DFT results

indium gallium zinc oxide in R3m, under uniaxial strain of +1% in the [11-20] direction, other dimensions fixed / PBE+D3(BJ) / mean electron effective mass: 0.17 electron masses [measured: unstrained InGaZnO4 (amorphous): electron mass = 0.34 m_e]
Ge<sub>2</sub>SeTe, 2D slab, -1% in-plane uniaxial strain perpendicular to the shortest lattice vector / GLLB-SC (remark: doubtful) / mean electron effective mass: 0.55 electron masses
MgZn<sub>3</sub>O<sub>4</sub> in Cm / PW91 / mean electron effective mass: 0.21 electron masses
quartz (silicon dioxide) in P3<sub>1</sub>21, -1.2% biaxial strain parallel to (0001) / GGA-PBEsol / mean electron effective mass: 0.49 electron masses [measured: SiO2 (amorphous): electron mass = 0.5 m_e (film, tunnelling effective mass, thermally grown thin oxide, Fowler-Nordheim tunnelling)]